Compound & Symmetry & Theory & Result \\
\hline
BaSrZn5 & Pnma & r²SCAN & Bader volume averaged over Ba sites 28.6 Å3; Bader volume averaged over Sr sites 21.8 Å3; Bader volume averaged over Zn sites 22.3 Å3 \\
orthorhombic Ba$_3$AgAs$_4$ & Immm & r2SCAN+rVV10 & Bader volume averaged over Ba sites 29.7 Å3; Bader volume averaged over Ag sites 26.5 Å3; Bader volume averaged over As sites 34.0 Å3 \\
Y4SnSb2 & I-42d & r2SCAN+rVV10 & Bader volume averaged over Y sites 18.1 Å3; Bader volume averaged over Sn sites 41.4 Å3; Bader volume averaged over Sb sites 40.9 Å3 \\
LaCu2Ge2 & P4/nmm & r²SCAN & Bader volume averaged over La sites 21.4 Å3; Bader volume averaged over Cu sites 14.8 Å3; Bader volume averaged over Ge sites 19.7 Å3 \\
PrMoO4Cl & P21/c & r²SCAN & Bader volume averaged over Pr sites 17.2 Å3; Bader volume averaged over Mo sites 9.8 Å3; Bader volume averaged over O sites 14.1 Å3; Bader volume averaged over Cl sites 27.4 Å3 \\
orthorhombic Ca$_4$Ni$_4$Si$_3$ & Cmcm & r²SCAN & Bader volume averaged over Ca sites 14.3 Å3; Bader volume averaged over Ni sites 18.4 Å3; Bader volume averaged over Si sites 24.5 Å3 \\
BaRhIrAs2 & I-4m2 & r²SCAN & Bader volume averaged over Ba sites 26.4 Å3; Bader volume averaged over Rh sites 17.7 Å3; Bader volume averaged over Ir sites 20.7 Å3; Bader volume averaged over As sites 21.2 Å3 \\
tetragonal AcFeTh$_2$N$_5$ & I4/mcm & r²SCAN & Bader volume averaged over Fe sites 9.2 Å3; Bader volume averaged over Ac sites 21.5 Å3; Bader volume averaged over Th sites 17.6 Å3; Bader volume averaged over N sites 13.7 Å3 \\
Ba5SrAu4 & C2/m & r²SCAN & Bader volume averaged over Ba sites 44.5 Å3; Bader volume averaged over Sr sites 21.9 Å3; Bader volume averaged over Au sites 47.0 Å3 \\
tetragonal NaAg$_2$BiO$_4$ & P4/nmm & r²SCAN & Bader volume averaged over Na sites 8.9 Å3; Bader volume averaged over Ag sites 18.1 Å3; Bader volume averaged over Bi sites 20.4 Å3; Bader volume averaged over O sites 14.4 Å3 \\
hexagonal La$_6$GaSb$_2$ & P$\bar{6}$2m & r2SCAN+rVV10 & Bader volume averaged over La sites 29.5 Å3; Bader volume averaged over Ga sites 33.5 Å3; Bader volume averaged over Sb sites 42.6 Å3 \\
orthorhombic Pd$_2$Pt$_3$Zn$_3$ & Immm & r²SCAN & Bader volume averaged over Pd sites 15.0 Å3; Bader volume averaged over Pt sites 18.1 Å3; Bader volume averaged over Zn sites 10.4 Å3 \\
Ba4PdZn & C2/c & r²SCAN & Bader volume averaged over Ba sites 44.0 Å3; Bader volume averaged over Pd sites 46.0 Å3; Bader volume averaged over Zn sites 47.1 Å3 \\
FrNa3Li12Ge4O16 & I4/m & r²SCAN & Bader volume averaged over Fr sites 31.3 Å3; Bader volume averaged over Na sites 8.8 Å3; Bader volume averaged over Li sites 3.1 Å3; Bader volume averaged over Ge sites 8.1 Å3; Bader volume averaged over O sites 17.4 Å3 \\
trigonal FrPdIO$_6$ & P312 & r²SCAN & Bader volume averaged over Fr sites 42.0 Å3; Bader volume averaged over Pd sites 11.3 Å3; Bader volume averaged over I sites 8.9 Å3; Bader volume averaged over O sites 15.2 Å3 \\
cubic MgNiRhZn & F$\bar{4}$3m & r²SCAN & Bader volume averaged over Mg sites 4.9 Å3; Bader volume averaged over Ni sites 15.0 Å3; Bader volume averaged over Rh sites 20.5 Å3; Bader volume averaged over Zn sites 12.3 Å3 \\
rhombohedral Sc$_2$Zn$_{15}$Al$_2$ & R$\bar{3}$m & r²SCAN & Bader volume averaged over Sc sites 12.9 Å3; Bader volume averaged over Zn sites 15.5 Å3; Bader volume averaged over Al sites 14.4 Å3 \\
tetragonal LaAg$_4$ & I4/mmm & r²SCAN & Bader volume averaged over La sites 22.5 Å3; Bader volume averaged over Ag sites 21.7 Å3 \\
Gd3TaO7 & Cmcm & r²SCAN & Bader volume averaged over Gd sites 14.5 Å3; Bader volume averaged over Ta sites 8.8 Å3; Bader volume averaged over O sites 13.8 Å3 \\
SrTiTeO6 & P312 & r²SCAN & Bader volume averaged over Sr sites 17.7 Å3; Bader volume averaged over Ti sites 6.9 Å3; Bader volume averaged over Te sites 8.5 Å3; Bader volume averaged over O sites 15.4 Å3 \\
MgZn2TeO6 & C2/c & r²SCAN & Bader volume averaged over Mg sites 4.9 Å3; Bader volume averaged over Zn sites 11.3 Å3; Bader volume averaged over Te sites 8.7 Å3; Bader volume averaged over O sites 14.8 Å3 \\
rhombohedral Mg$_2$Pt$_3$O$_8$ & R$\bar{3}$m & r²SCAN & Bader volume averaged over Mg sites 5.4 Å3; Bader volume averaged over Pt sites 12.6 Å3; Bader volume averaged over O sites 13.0 Å3 \\
monoclinic MnP$_2$S$_6$ & C2 & r2SCAN+rVV10 & Bader volume averaged over Mn sites 9.7 Å3; Bader volume averaged over P sites 10.8 Å3; Bader volume averaged over S sites 26.2 Å3 \\
Cu2CoO4 & Fd-3m & r2SCAN+U & Bader volume averaged over Cu sites 7.6 Å3; Bader volume averaged over Co sites 10.6 Å3; Bader volume averaged over O sites 11.2 Å3 \\
monoclinic ScSnTe$_3$ & P2$_1$/m & r2SCAN+rVV10 & Bader volume averaged over Sc sites 12.0 Å3; Bader volume averaged over Sn sites 23.1 Å3; Bader volume averaged over Te sites 40.8 Å3 \\
orthorhombic PdCuAu$_5$ & Cmmm & r²SCAN & Bader volume averaged over Pd sites 16.2 Å3; Bader volume averaged over Cu sites 12.5 Å3; Bader volume averaged over Au sites 19.1 Å3 \\
cubic CrMn$_2$Ru & Fm$\bar{3}$m & r²SCAN & Bader volume averaged over Cr sites 12.3 Å3; Bader volume averaged over Mn sites 11.8 Å3; Bader volume averaged over Ru sites 19.0 Å3 \\
monoclinic CaAl$_2$I$_8$ & C2/m & r2SCAN+rVV10 & Bader volume averaged over Ca sites 14.6 Å3; Bader volume averaged over Al sites 6.8 Å3; Bader volume averaged over I sites 53.2 Å3 \\
Th2S3-type Ti2O3 & Pnma & r2SCAN+U & Bader volume averaged over Ti sites 7.9 Å3; Bader volume averaged over O sites 10.1 Å3 \\
tetragonal LaMg$_4$Ni$_2$ & P4$_2$/mnm & r²SCAN & Bader volume averaged over La sites 24.2 Å3; Bader volume averaged over Mg sites 9.4 Å3; Bader volume averaged over Ni sites 39.1 Å3 \\
monoclinic Ni$_{13}$Ga$_9$ & C2/m & r²SCAN & Bader volume averaged over Ni sites 11.7 Å3; Bader volume averaged over Ga sites 12.3 Å3 \\
monoclinic La$_6$Rh$_3$Ag & P2$_1$/m & r²SCAN & Bader volume averaged over La sites 27.4 Å3; Bader volume averaged over Rh sites 33.1 Å3; Bader volume averaged over Ag sites 36.7 Å3 \\